Computed values

Q: What does DFT-LDA give for Co<sub>2</sub>FeGa<sub>2</sub>Ir<sub>2</sub>Zn (P4mm, No. 99) (1/1 SL)?
A: The E<sub>MAE</sub> (easy axis > 0) is -0.174 meV atom⁻¹, the E<sub>MCA</sub>/V (easy axis positive) is -2.313 MJ/m³, the atomic orbital magnetic moment (most magnetic element) is 0.062 μ_B, the isotropic Poisson ratio (VRH) is 0.315, the isotropic aggregate V<sub>P</sub> is 5.407 km/s and the isotropic aggregate V<sub>S</sub> is 2.812 km/s.

Q: What does DFT-LDA give for CoNiPt<sub>4</sub> (P4/nmm, No. 129) (2/2 SL) (remark: doubtful)?
A: The E<sub>MAE</sub> (easy axis > 0) is -0.010 meV atom⁻¹ and the E<sub>MCA</sub>/V (easy axis positive) is -0.125 MJ/m³.

Task: estimate the GGA-PBEsol result for Fe<sub>2</sub>NbPt (P4/mmm, No. 123) (remark: doubtful).
Answer: E<sub>MAE</sub> (easy axis > 0) 0.354 meV atom⁻¹ and E<sub>MCA</sub>/V (easy axis positive) 4.279 MJ/m³

Q: What does GGA-PBEsol give for Fe<sub>2</sub>MoPt<sub>4</sub>W (P4/mmm, No. 123) (1/1 SL) (remark: doubtful: the k-mesh, or the interpolation on it, may be too coarse)?
A: The E<sub>MAE</sub> (easy axis > 0) is 0.273 meV atom⁻¹ and the E<sub>MCA</sub>/V (easy axis positive) is 3.076 MJ/m³.

Task: estimate the GGA-PBEsol result for Co<sub>2</sub>Fe<sub>2</sub>NiPt (P6mm, No. 183) (1/1 SL) (remark: doubtful).
Answer: E<sub>MAE</sub> (easy axis > 0) -0.644 meV atom⁻¹ and E<sub>MCA</sub>/V (easy axis positive) -8.926 MJ/m³

Task: estimate the GGA-PBEsol result for CoIrMn<sub>2</sub>Pt<sub>4</sub> (P4/mmm, No. 123) (1/1 SL) (remark: doubtful).
Answer: E<sub>MAE</sub> (easy axis > 0) 0.932 meV atom⁻¹ and E<sub>MCA</sub>/V (easy axis positive) 10.89 MJ/m³

Q: What does GGA-PBEsol give for Ni<sub>3</sub>Pt (I4/mmm, No. 139) (remark: doubtful)?
A: The E<sub>MAE</sub> (easy axis > 0) is 0.031 meV atom⁻¹ and the E<sub>MCA</sub>/V (easy axis positive) is 0.431 MJ/m³.

Q: What does DFT-LDA give for LaMn<sub>4</sub>Zr (F-43m, No. 216) (1/1 SL) (remark: doubtful)?
A: The E<sub>MAE</sub> (easy axis > 0) is 0.000 meV atom⁻¹, the E<sub>MCA</sub>/V (easy axis positive) is 0.000 MJ/m³ and the atomic orbital magnetic moment (most magnetic element) is -0.014 μ_B.

Task: estimate the DFT-LDA result for Fe<sub>2</sub>MoTa<sub>4</sub>W (P4/mmm, No. 123) (1/1 SL) (remark: doubtful).
Answer: E<sub>MAE</sub> (easy axis > 0) 0.064 meV atom⁻¹ and E<sub>MCA</sub>/V (easy axis positive) 0.689 MJ/m³

Task: estimate the GGA-PBEsol result for CrFeIr6 (P4/mmm) (1 + 1 superlattice) (remark: doubtful).
Answer: E<sub>MAE</sub> (easy axis > 0) -0.100 meV atom⁻¹ and E<sub>MCA</sub>/V (easy axis positive) -1.193 MJ/m³